DFT results

| Formula | Functional | Remark | Result |
|---|---|---|---|
| tetragonal InPS4(100) on a monoclinic La2Si2O7(001) substrate | r2SCAN+rVV10 with HSE06 band edges | - | VBO (film relative to the substrate) 1.61 eV; CBO (film relative to the substrate) -1.87 eV |
| Al0.8125Ga0.1875As0.375Sb0.625/InSb0.1875As0.8125 interface, strained to GaSb (001) | HSE06 + SOC | - | CBO (second layer relative to the first layer) -1.093 eV; VBO (first layer relative to the second layer) -0.067 eV; calculated band gap E_g of the first layer 1.271 eV; calculated band gap E_g of the second layer 0.111 eV |
| a-Tm0.8Si0.2O1.37N0.15 deposited on 4H-SiC | DFT (r2SCAN) | a learned potential made the glass | ρ (insulator) 7.822 g/cm³; ε_∞ of the gate dielectric 3.619 |
| Ga0.25Al0.75N/Al0.75In0.25N interface, strained to GaN (0001) | HSE06 + SOC | - | CBO (second layer relative to the first layer) -0.803 eV; calculated band gap E_g of the first layer 4.544 eV; calculated band gap E_g of the second layer 3.569 eV |
| P63/mmc MoS2(0001) on P-1 Nb2Se9(010) | r2SCAN+rVV10 | - | work of separation (WoS) 0.23 J m-2; shortest interatomic distance across the interface 3.25 angstrom; interface dipole potential 0.11 eV |
| amorphous Sc0.9Al0.1O1.5 on Ge | dielectric-dependent PBE0 | a learned potential made the glass; this method failed its lab check | calculated energy gap of the insulator 5.959 eV |
| amorphous Si0.8Hf0.2O2 on SiGe | DFT (r2SCAN) | a learned potential made the glass; this method failed its lab check | ρ (insulator) 3.265 g/cm³; ε_∞ of the gate dielectric 2.344 |
| F-43m GaSb(100) on F-43m CdSe(100), fit 3 | hybrid DFT (HSE06) | this method missed its lab check | CBO (film relative to the substrate) 0.48 eV |